Computed values

DFT (PBE) gives Ni₂TeO₆ in P4₂/mnm (same cell size and shape as Cr₂TeO₆) an avg. NN distance r_NN of 1.958 Å and a ⟨d_NN⟩ (Ni site, 6-fold coordination) of 1.966 Å.
DFT (PBEsol) predicts that FeWN₂ in P6̄m2 (sheared by +2.25% between the [112̄0] and [0001] axes) has an avg. NN distance r_NN of 2.088 Å, a minimum first-shell distance around N of 2.082 Å and a longest N–X distance (X = first-shell neighbor) of 2.156 Å.
DFT (PBE) gives KCa4AsO3 in P-6m2 (-3% biaxial strain in the (10-10) plane, other dimensions held) an avg. NN distance r_NN of 2.344 Å, a minimum first-shell distance around As of 2.958 Å and a longest As–X distance (X = first-shell neighbor) of 2.962 Å.
DFT (PBEsol) predicts that LaAl₇N₈ in P4/mmm (same cell size and shape as InAl₇N₈) has an avg. NN distance r_NN of 1.943 Å and a ⟨d_NN⟩ (La site, 6-fold coordination) of 2.223 Å.